{"formula": "monoclinic InGeIBr4", "sg": "#12", "xc": "r2SCAN+rVV10", "formation energy per atom [eV atom⁻¹]": -0.66}
{"formula": "Cu3P4S3Br3", "sg": "Pnma", "case": "Te on Br's site, site 8d at 0.2 0.05 0.84, in equilibrium with the phases into which the crystal would decompose", "xc": "r2SCAN with HSE06 band edges", "formation energy (E_F = E_g/2) [eV]": 1.02}
{"formula": "monoclinic K2(OH)Br", "sg": "#11", "case": "K_i center, growth conditions giving the lowest defect formation energy", "xc": "r2SCAN with HSE06 band edges", "formation energy at the VBM for charge state +1 [eV]": -2.61, "formation energy at the VBM for charge state 0 [eV]": 2.38}
{"formula": "Si0.075Zr0.925O2", "sg": "#14", "case": "randomly substituted solid solution", "xc": "r2SCAN", "volume per atom [Å^3/atom]": 11.6}
{"formula": "orthorhombic HgCd2Te2Se", "sg": "#36", "case": "Li_Hg center", "xc": "r2SCAN+rVV10 with HSE06 band edges", "charge-state transition level (-/0) referenced to the VBM [eV]": 0.03, "charge-state transition level (-/0) under the CBM [eV]": 0.98}
{"formula": "orthorhombic MgTe2O5(010)", "sg": "#60", "case": "terminated by MgO3 over 2 Te, from the bulk band edges", "xc": "HSE06", "EA [eV]": 3.15}
{"formula": "monoclinic Zn2As2O7", "sg": "#15", "case": "Cl_O center, on the 8f position with (x, y, z) = (0.05, 0.35, 0.44)", "xc": "HSE06", "charge-state transition level (-/+) referenced to the VBM [eV]": 2.87, "charge-state transition level (-/+) under the CBM [eV]": 1.33}
{"formula": "rhombohedral CdGa4As4S(01-120)", "sg": "#160", "case": "terminated by S over CdGa4As4, from the bulk band edges", "xc": "r2SCAN", "E_vac − E_VBM [eV]": 5.22}
{"formula": "Ga0.25B0.75N", "sg": "#194", "case": "randomly substituted solid solution", "xc": "r2SCAN+rVV10", "remark": "The cell didn't keep the structure that is given, since its atoms moved up to 1.3 Å from their sites, so its values are those of a distorted form", "formation energy per atom [eV atom⁻¹]": -0.98}
{"formula": "bixbyite In2O3", "sg": "Ia-3", "case": "Sn on In's site next to a vacancy of In", "xc": "HSE06", "E_bind (positive = bound) for Sn_In⁺ + V_In³⁻ → (Sn_In–V_In)²⁻ [eV]": 1.21}
{"formula": "t-ZrO2(100)", "case": "terminated by a half-occupied layer of ZrO2 over ZrO2", "observed": "ZrO2 (tetragonal, P42/nmc): mean surface energy 0.9 J/m² (nanostructure, surface enthalpy, nanocrystalline samples, area from XRD crystallite size, oxide melt solution calorimetry)", "xc": "r2SCAN", "γ_surf [J/m^2]": 1.42}
{"formula": "hexagonal Tb3WO6(BO3)", "sg": "#173", "case": "Zr_Tb center", "xc": "HSE06", "remark": "further charges may be stable; 4f levels left out", "charge-state transition level (0/+) referenced to the VBM [eV]": 4.18, "charge-state transition level (0/+) under the CBM [eV]": 0.68}
{"formula": "wurtzite ZnO", "sg": "#186", "case": "V_Zn–Sn_Zn complex", "xc": "PBE0", "charge-state transition level (+/2+) referenced to the VBM [eV]": 0.44, "charge-state transition level (0/+) referenced to the VBM [eV]": 0.85}
{"formula": "triclinic Cd(H2PO3)2·H2O(010)", "sg": "#2", "case": "terminated by H over O, from the bulk band edges", "xc": "HSE06", "EA [eV]": 1.63}
{"formula": "monoclinic PrVO3", "sg": "#14", "xc": "r2SCAN+U", "formation energy per atom [eV atom⁻¹]": -3.19}
{"formula": "Tm2NiSn6", "sg": "Cmmm", "case": "(010) surface, ending in 2 Sn over Ni and, on the other side, ending in Tm over Sn", "xc": "r2SCAN", "average surface formation energy [J/m^2]": 0.88, "mean direction-averaged surface stress (tensile positive) [N/m]": -0.1}
{"formula": "monoclinic SrP2O6(010)", "sg": "#14", "case": "terminated by O over PO, O, O and P, from the bulk band edges", "xc": "HSE06", "E_vac − E_VBM [eV]": 11.22}
{"formula": "triclinic ZnIn2Te3Se", "sg": "#1", "case": "V_Zn center", "xc": "r2SCAN+rVV10 with HSE06 band edges", "remark": "further charges may be stable", "charge-state transition level (2-/-) referenced to the VBM [eV]": 0.84, "charge-state transition level (2-/-) under the CBM [eV]": 0.80}
{"formula": "α-BeO", "case": "V_O–V_Be complex", "xc": "r2SCAN", "remark": "v_Be–v_O(-4) is lower with its parts further apart; v_Be–v_O(-4) may not be converged", "E_bind (positive = bound) for V_Be²⁻ + V_O²⁻ → (V_Be–V_O)⁴⁻ [eV]": -1.71}
{"formula": "thiospinel CuV2S4(311)", "case": "terminated by V over 3 S and, on the other side, terminated by 3 S over S", "xc": "r2SCAN", "average surface formation energy [J/m^2]": 0.70, "mean direction-averaged surface stress (tensile positive) [N/m]": 0.0}
{"formula": "tetragonal RbSn2Cl5", "sg": "#140", "case": "V_Rb⁰ center, Rb-rich conditions", "xc": "r2SCAN+rVV10", "formation energy [eV]": 5.27}
{"formula": "SnS2", "sg": "R-3m", "case": "P on S's site, site 6c at 0 0 0.25", "xc": "r2SCAN+rVV10 with HSE06 band edges", "remark": "further charges may be stable", "emission linewidth at 300 K for hole capture by the -1 charge state [eV]": 0.34}
{"formula": "tetragonal MgHg4Te5(1110)", "sg": "#119", "case": "terminated by MgHg4Te5 over MgHg4Te5, from the bulk band edges", "xc": "HSE06", "EA [eV]": 4.91}
{"formula": "zincblende SiGe", "case": "P_Si–C_Si complex, long-range-ordered alloy", "xc": "HSE06", "remark": "C_Si–P_Si(+1) can rearrange into a lower defect; C_Si(0) can rearrange into a lower defect; P_Si(+1) can rearrange into a lower defect", "E_bind (positive = bound) for p-type limit, E_F = E_v [eV]": 0.00, "E_bind (positive = bound) for E_F = E_v + E_g/2 [eV]": 0.00, "E_bind (positive = bound) for n-type limit, E_F = E_c [eV]": 0.00, "E_bind (positive = bound) for neutral defects [eV]": 0.00}